Simulation summary

With r²SCANh, we obtain for In3Ga4P5As2 (R3m, No. 160) a theoretical widest band gap in the vicinity of the Fermi level of 1.203 eV and a theoretical occupied-unoccupied gap of 1.203 eV.

Calculations on neutral antisite Bi on the Al sublattice (site 2 of 2) in LaBiAl2O6 (R3, No. 146) (40-atom host supercell) with r²SCAN yield a theoretical widest band gap in the vicinity of the Fermi level of 2.083 eV and a theoretical occupied-unoccupied gap of 2.083 eV.

Calculations on substitutional Ge on the As site (site 1 of 5) in ordered In0.25Al0.75As (P-4m2, No. 115) (3.12% Ge doping) with PBEsol yield a theoretical widest band gap in the vicinity of the Fermi level of 0.662 eV and a theoretical occupied-unoccupied gap of 0.000 eV.

Calculations on a neutral vacancy on the Se sublattice (site 1 of 2) in Zn8S5Se2Te (P3m1, No. 156) (48-atom host supercell) with sX-LDA yield a theoretical widest band gap in the vicinity of the Fermi level of 0.790 eV and a theoretical occupied-unoccupied gap of 0.790 eV.

With PBEsol, we obtain for Pt substituting for Nb in LiNbO2 (P63/mmc) (1 in 8) a theoretical widest band gap in the vicinity of the Fermi level of 0.355 eV and a theoretical occupied-unoccupied gap of 0.000 eV.

Calculations on a neutral Sc vacancy in Sc2InAlN4 (P4/mmm) (32-atom cell) with r²SCAN (remark: doubtful: the moment doesn't fit the electron count, so bands are partly filled on this k-mesh) yield a theoretical widest band gap in the vicinity of the Fermi level of 1.030 eV and a theoretical occupied-unoccupied gap of 0.000 eV.

With r²SCANh, we obtain for Ga substituting for In (site 2 of 6) in In6AlP7 (R3m) (1 in 18) a theoretical widest band gap in the vicinity of the Fermi level of 1.775 eV and a theoretical occupied-unoccupied gap of 1.775 eV.

With HSE06, we obtain for substitutional Li on the Cu site in CaLaCuTe3 (Cmcm, No. 63) (substituted fraction x = 1/6) a theoretical widest band gap in the vicinity of the Fermi level of 1.351 eV and a theoretical occupied-unoccupied gap of 1.351 eV.